Simulation summary

| crystal | space group | functional | remark | formation energy per atom [eV atom⁻¹] |
|---|---|---|---|---|
| CaTe3 | P4/mmm | PBE+D3(BJ) | - | -0.8 |
| HfW2TiSi4 | Pm | GGA-PBE | doubtful: it includes the strain energy of another functional's geometry | -0.4 |
| Nb3CoPd2Ge3 | Amm2 | SevenNet-0 (machine-learned potential) | - | -0.5 |
| Y2HfGeO7 | Cm | GGA-PBE | - | -2.9 |
| SrRu2ZrO6 | Fm-3m | GGA-PBEsol | - | -1.5 |
| SrCeNiO4 | I4mm | revTPSS | doubtful: it includes the strain energy of another functional's geometry | -2.4 |
| GdIr4B4 | P4_2/n | PBE+U | - | -0.5 |
| TiMo2 | I4/mmm | r²SCAN | - | -0.2 |
| LiAgCl2 | P4/mmm | r²SCAN | doubtful: it includes the strain energy of another functional's geometry | -1.1 |
| ordered PbS0.5Se0.5 | P4/nmm | SevenNet-0 (machine-learned potential) | doubtful: it includes the strain energy of another functional's geometry | -0.5 |
| Au2ZnSnSe4 | I-42m | GGA-PBEsol | - | -0.2 |
| HfZrRe2Si2 | P-62m | PW91 | doubtful: it includes the strain energy of another functional's geometry | -0.8 |